Calculated properties

[HSE06 hybrid DFT] trigonal zirconium oxide Zr2O (space group #164): wavenumber of the lowest-lying optical phonon at the Brillouin zone centre (negative if imaginary) = 122.9 1/cm
[rVV10] Hf2PtS3Se3 (space group P3m1): wavenumber of the lowest-lying optical phonon at the Brillouin zone centre (negative if imaginary) = 20.67 1/cm
[DFT (PBEsol)] tetragonal intermetallic Hf4MoPd (space group #123): wavenumber of the lowest-lying optical phonon at the Brillouin zone centre (negative if imaginary) = 35.53 1/cm
[r²SCAN+D3(BJ)] monoclinic C2Cl4S2 (space group #14), under 3 GPa: wavenumber of the lowest-lying optical phonon at the Brillouin zone centre (negative if imaginary) = 46.98 1/cm
[r2SCAN meta-GGA] trigonal cesium yttrium mercury fluoride CsYHgF6 (space group #149): wavenumber of the lowest-lying optical phonon at the Brillouin zone centre (negative if imaginary) = 49.55 1/cm, average high-frequency dielectric constant = 2.087, isotropically averaged refractive index n(λ → ∞) = 1.444, birefringence n_∥ − n_⊥ relative to the optic axis = -0.071
[HSE06 hybrid DFT] rhombohedral intermetallic Ti2W3 (space group #166), (0001) biaxial strain, ε = +1%: wavenumber of the lowest-lying optical phonon at the Brillouin zone centre (negative if imaginary) = 149.8 1/cm
[DFT (PBEsol)] monoclinic InGa2BN4 (space group #6): wavenumber of the lowest-lying optical phonon at the Brillouin zone centre (negative if imaginary) = -284.9 1/cm
[PET-OMAD-S (machine-learned potential)] tetragonal BiTeO (space group #139): wavenumber of the lowest-lying optical phonon at the Brillouin zone centre (negative if imaginary) = 47.07 1/cm
[r2SCAN meta-GGA] rhombohedral yttrium scandium aluminum nitride YSc2AlN4 (space group #166), (10-10) biaxial strain, ε = +0.8%: wavenumber of the lowest-lying optical phonon at the Brillouin zone centre (negative if imaginary) = 128.7 1/cm
[r2SCAN meta-GGA] rhombohedral barium gold phosphide Ba2AuP (space group #166): wavenumber of the lowest-lying optical phonon at the Brillouin zone centre (negative if imaginary) = 54.07 1/cm, mean κ_lat (T = 300 K) = 1.209 W/m-K, κ_ph(300 K) perpendicular to the c axis = 1.325 W/m-K, lattice thermal conductivity parallel to c (300 K) = 0.978 W/m-K, isotropic average of the lattice thermal conductivity tensor at 300 K in the absence of isotopic disorder = 1.210 W/m-K
[r2SCAN meta-GGA] chalcopyrite magnesium silicon arsenide, (110) biaxial strain, ε = -1%: wavenumber of the lowest-lying optical phonon at the Brillouin zone centre (negative if imaginary) = 84.00 1/cm, mean κ_lat (T = 300 K) = 20.56 W/m-K, κ_ph(300 K) perpendicular to the c axis = 20.68 W/m-K, lattice thermal conductivity parallel to c (300 K) = 20.34 W/m-K, isotropic average of the lattice thermal conductivity tensor at 300 K in the absence of isotopic disorder = 20.81 W/m-K
[DFT (PBEsol)] monoclinic mercury thallium lead bromide HgTl2PbBr4 (space group #12), (010) biaxial strain, ε = -2.25%: wavenumber of the lowest-lying optical phonon at the Brillouin zone centre (negative if imaginary) = 14.98 1/cm, average high-frequency dielectric constant = 6.585, isotropically averaged refractive index n(λ → ∞) = 2.566
[HSE06 hybrid DFT] monoclinic gold indium telluride AuInTe4 (space group #12), (001) biaxial strain, ε = -1.5%: wavenumber of the lowest-lying optical phonon at the Brillouin zone centre (negative if imaginary) = 38.27 1/cm
[BLYP] hexagonal intermetallic Ti2Al (space group #189): wavenumber of the lowest-lying optical phonon at the Brillouin zone centre (negative if imaginary) = 150.5 1/cm
[HSE06 hybrid DFT] rhombohedral intermetallic LaPd2Sn (space group #166): wavenumber of the lowest-lying optical phonon at the Brillouin zone centre (negative if imaginary) = 47.27 1/cm
[PET-MAD-S 1.6 (machine-learned potential)] orthorhombic BaSr3Co2Pd2N2 (space group #69), (010) biaxial strain, ε = +1%: wavenumber of the lowest-lying optical phonon at the Brillouin zone centre (negative if imaginary) = -43.91 1/cm